Simulation summary

Ag₂BaCuF₈ (I4̄), neutral native copper interstitial, 24-atom host supercell / r²SCAN / largest shift of a host atom: 2.041 Å
Mg₆NiO₈ (Fm3̄m), neutral lithium at an interstitial site, 60-atom host supercell / r²SCAN / largest shift of a host atom: 0.276 Å
V6MnCo (P4/mmm), neutral H interstitial, 32-atom cell / r²SCAN / largest shift of a host atom: 0.113 Å
Ba₃Bi₂FeO₉ (P3̄m1), neutral native oxygen interstitial, 30-atom host supercell / r²SCAN / largest shift of a host atom: 0.800 Å
GaI₂ (gallium diiodide) (C2/m), neutral copper at an interstitial site, 24-atom host supercell / rVV10 / largest shift of a host atom: 1.020 Å
AuSn₃Sr₃ (P1̄), neutral tin vacancy (next to 1 Au and 1 Sn), 28-atom host supercell / r²SCAN / largest shift of a host atom: 0.208 Å
Cd5HgS3Se3 (Cm), neutral S interstitial, 36-atom cell / HSE / largest shift of a host atom: 1.041 Å
InN₄Sc₂Y (Cmmm), neutral oxygen at an interstitial site, 32-atom host supercell / r²SCAN / largest shift of a host atom: 0.355 Å